Compound; Symmetry; System; Theory; Remark; Result
gaseous SiCl(OH)3; -; name: chlorotrihydroxysilane; binary-encounter-Bethe (BEB) theory on Hartree-Fock orbitals with an ωB97M-V threshold; not checked against measurements; "Maxwellian EII rate coefficient at kT_e = 2 eV 1e-16 m³/s; Maxwellian EII rate coefficient at kT_e = 3 eV 1.1e-15 m³/s; Maxwellian EII rate coefficient at kT_e = 5 eV 9.3e-15 m³/s; Maxwellian EII rate coefficient at kT_e = 10 eV 5.8e-14 m³/s"
clean Ru(0001); -; reaction EtI → I* + C2H5* (EtI = iodoethane), 1.01 nm² cell, gas at 10 Pa; transition-state theory on rev-vdW-DF2//r2SCAN+rVV10; "this method missed its lab check on sticking probabilities; its electronic state is in doubt; with estimated vibrations"; common logarithm of the forward reaction rate coefficient (per second, from the adsorbed state) at 250 °C 11.9
water-induced Mo–O bond scission in aqueous MoO2(OH)-OMoO2OH (a molecular model of MoO3); -; 3 further explicit waters, in pure water, hydrolysis; LC-ωPBE-D3(BJ)/SMD//B3LYP-D4; "this method missed its lab check; in ωB97M-V/SMD it lies below a neighboring minimum, so is no barrier from that side; includes the metal's uptake of water; the metal may hold too few waters; forms with a further bridge, which can be much lower, were left out"; activation free energy ΔG‡ for breaking the Mo-O bond at 25 °C (referenced to infinitely separated reactants) 21.4 kJ/mol
hexagonal boron nitride; -; interstitial W atom (W(i)), with the pure elements as reservoirs; r2SCAN+rVV10 with HSE06 band edges; "a lower state may be missing; not checked against measurements"; "defect formation energy E^f for a mid-gap Fermi level 6.50 eV; defect charge state q (E_F at midgap) 0.00 e"
ZnS (zinc(II) sulfide); F-43m; three-layer twin on (111), both faces together, repeated every 56 Å; HSE06 on r2SCAN geometries; "not checked against measurements; a shift away from the gap comes only from the repetition"; "calculated BGN -0.004 eV; valence-band offset relative to the perfect crystal (positive when the edge is higher) 0.004 eV; CBM shift relative to the perfect crystal 0.009 eV"
cation-codoped polar orthorhombic Hf0.5Zr0.5O2 containing Sc (12.5% of cation sites) and Nb (12.5% of cation sites); -; stress-free, one quasi-random Hf12Zr12Sc4Nb4O64 cell, uniform polarization reversal with oxygen crossing the cation planes, through Pbcm; r2SCAN+rVV10; not checked against measurements; "energy barrier to polarisation reversal, ΔE_b 132.4 meV per formula unit; total energy change on polarization reversal with the dopant configuration frozen 1.2 meV per formula unit; half of the polarisation reversal 2P_s along the c-axis 67.3 μC/cm2"
cubic cadmium(II) sulfide; F-43m; interstitial Na atom (Na(i)), with the pure elements as reservoirs; r2SCAN with HSE06 band edges; "a lower state may be missing; not checked against measurements"; "defect formation energy E^f for a mid-gap Fermi level -1.12 eV; defect charge state q (E_F at midgap) 1 e"
single Y atom on free-standing graphene with a divacancy, 4 rim atoms replaced by N and O in turn; -; -; RPBE on r2SCAN+rVV10 geometries; the same calculation in r2SCAN+rVV10 missed its lab check; "E_bind at the most favourable binding site, free-atom reference, positive when bound 5.40 eV; transition-state energy relative to the isolated atom, for passage through the sheet -3.37 eV; energy of the lowest-energy site referenced to the adatom on the pristine sheet -4.45 eV; E_TS for penetration vs. adatom on the pristine sheet -2.42 eV"
gaseous WF2(OH); -; name: difluoro(hydroxo)tungsten; r2SCAN-D4//ωB97X-D3(BJ); a ground state's spin is unsure; doublet–quartet electronic energy gap (E_D − E_Q) 0.08 eV
reaction Mo(CH2CHCH2)Cp(CO)2* + O* → Mo(CH2CHCH)Cp(CO)2* + OH* on Mo(110); -; -; rev-vdW-DF2; -; "breaking C-H bond distance at the TS 1.45 Å; H-O bond length in the transition state (forming bond) 1.28 Å; ν_imag of the transition state (magnitude, slab frozen) 1443 cm⁻¹; net charge on the adsorbate at the saddle point (Bader partitioning) -3.50 e; zero-point energy contribution to the forward activation barrier -0.11 eV"
bare (100) face of TiN; -; "reaction MoOF4 → MoOF3* + F* at a full inhibitor layer of butanethiol (bound by BuSH → C4H9S* + ½ H2; 5.6 per nm²), 1.78 nm² cell"; optB88-vdW//r2SCAN+rVV10; "not checked against measurements; other bonds change too; the inhibitors move aside, over an unknown barrier; the reference layer relaxed to a lower form"; reaction energy before product desorption, relative to the separated reactants -1.36 eV
amorphous InGaZnO4 (cooled at 270 K/ps); -; "Ga atom (bonded to 4 O; to 5 O without the defect; 2.38 Å from the defect) at an O vacancy holding two H (charge +2; as one H on metal and a hydroxyl; the missing O was bonded to 2 Ga and 1 Zn; nearest metals Ga at 1.8 Å, Zn at 1.9 Å, Ga at 2.4 Å, In at 2.8 Å and Zn at 3.6 Å)"; r²SCAN; "such values missed their lab check; a learned potential made the glass; includes a lasting rearrangement of the glass; the sign means little, as η is near 1"; "gallium-71 quadrupolar coupling C_Q 27.0 MHz; electric-field-gradient (EFG) asymmetry η 0.95"
N dangling bond bonded to three Ga in the Al2O3/GaN(0001) interfacial region; -; 1.1 Å into the GaN from interface 2, the N face, (000-1), of GaN against Al2O3, total charge +1, reaction: among the atoms of N-H + H on an anion, a step that breaks N-H and O-H and forms N-H, Al-O and O-H; HISS; "one path at one site in one model; a more direct path may be much lower; not checked against measurements"; E_TS relative to isolated DB⁰ + H2(g) + h⁺ at the GaN VBM -3.37 eV
sapphire (aluminium oxide); -; Pd on the Al site (Pd(Al)), charge -3, atom: Pd with 3 O at 2.10 Å, part of the defect; PBEsol ΔSCF on r2SCAN geometries; such values missed their lab check, which had only other elements; Pd 3d core-level shift with respect to Pd_Al in the +1 charge state -9.08 eV
SiH4 on clean InP(110); -; coverage 0.68 per nm², intact; HSE06-D3//r2SCAN+rVV10; the same calculation in r2SCAN+rVV10 missed its lab check; adsorption energy, defined as E(adsorbate/surface) − E(surface) − E(free adsorbate) -0.46 eV
P–O scission by H3PO4(aq) in PO(OH)2-OSi(OH)3 (PSG cluster model); -; 3 further explicit waters, etchant at 1 mol/L, direct path with no adduct; ωB97M-V/C-PCM//B3LYP-D4; "this method missed its lab check; the change with temperature is unreliable"; "log10 of the reaction rate per bond in 1/s from the Eyring equation at 80 °C with 1 M etchant -12.9; log10 of the reaction rate per bond in 1/s from the Eyring equation at 160 °C with 1 M etchant -10.0"
vacant Ni site at the Si-terminated (101) facet of NiSi (structure type MnP); -; top atoms shifted to the lowest form found in the cut's own cell; r²SCAN; "not checked against measurements; a lower path may exist; may depend on the cell's size; this form of the face wouldn't be stable in equilibrium"; "Vineyard prefactor for hopping along [010] 66 THz; magnitude of the imaginary phonon frequency at the diffusion saddle point, along [010] 2.1 THz"
homogeneous gas-phase protolytic reaction between SiCl4 and HI producing SiCl3I and HCl; -; -; r2SCAN-D4//ωB97X-D3(BJ); -; heat of reaction ΔH at 298 K 21.4 kJ/mol
(Ca, O)-codoped rock-salt Al0.67Sc0.33N with 8.33% of the cations replaced by Ca and 8.33% of the anions by O; -; stress-free, one quasi-random Al28Sc16Ca4N44O4 cell; HSE06 on r2SCAN+rVV10 geometries; the same calculation in r2SCAN+rVV10 missed its lab check; ΔE vs. wurtzite (B4) 146.4 meV per formula unit
gas-phase dissociative ionization e⁻ + SnMe(NH2) → Sn(NH2) + CH3⁺ + 2 e⁻; -; -; PBE0-D3(BJ)//ωB97X-D3(BJ); not checked against measurements; thermochemical threshold at 0 K 12.39 eV
TaC (tantalum monocarbide); Fm-3m; Ni on the Ta site (Ni(Ta)); PBEsol on r2SCAN geometries; not checked against measurements; heat of solution of nickel (references: bulk Ni and bulk Ta) 3.81 eV
In-Ga-Zn oxide (amorphous, 3:1:2 metal atomic ratio); -; "Ga atom (bonded to 4 O; 3.64 Å from the defect) at an O vacancy (charge +2; the missing O was bonded to 2 In and 1 Zn; nearest metals Zn at 2.0 Å, In at 2.3 Å, In at 2.6 Å, Ga at 3.2 Å and Zn at 3.3 Å)"; r²SCAN; "not checked against measurements; a learned potential made the glass; without the cell's charged background, about 0.2 eV higher per unit of positive charge; with the core hole its sign may differ"; "initial-state gallium 1s core-electron binding energy minus its mean value in the film without defects 0.26 eV; initial-state ΔBE(Ga 1s) vs. the same atom without the defect 0.23 eV"
gas-phase reaction WOCl4(OMe2) → WOCl4 + Me2O; -; -; a collision-limit estimate on PBE0-D3(BJ); "not checked against measurements; at the collision or kT/h limit"; log₁₀ of the upper-bound high-pressure-limit rate coefficient in s⁻¹ at 400 °C 13.1
indium gallium oxide (amorphous, 1 In per 1 Ga); -; "Ga atom (bonded to 5 O; 3.12 Å from the defect) at interstitial H (charge -1; as H on metal; nearest metals In at 1.8 Å, Ga at 2.7 Å, In at 2.8 Å, Ga at 2.9 Å and Ga at 3.1 Å)"; r²SCAN; "not checked against measurements; a learned potential made the glass; usually not the lowest form at this charge; without the cell's charged background, about 0.2 eV higher per unit of positive charge; with the core hole its sign may differ"; "initial-state gallium 1s core-electron binding energy minus its mean value in the film without defects -0.17 eV; initial-state ΔBE(Ga 1s) vs. the same atom without the defect 0.00 eV"